Calculated properties

RS-DDH predicts that P substituting for As (site 1 of 3) in In3Ga2AlAs6 in P1 (1 in 18) has a calculated largest gap near EF of 0.781 eV and a calculated E_LUMO − E_HOMO of 0.781 eV. HSE gives TiNb2Ta3C6 in P-1 a DOS near EF (about ±0.4 eV) of 0.277 states/eV per atom. HSE gives the (010) surface of Ag2AsS3 in Imm2 (22.8 Å film) a DOS near EF (about ±0.2 eV) of 0.109 states/eV per atom. HSE predicts that Zn3CuS4 in P-43m has a formation energy referenced to the F-43m phases of ZnS and CuS of 61.26 meV/atom.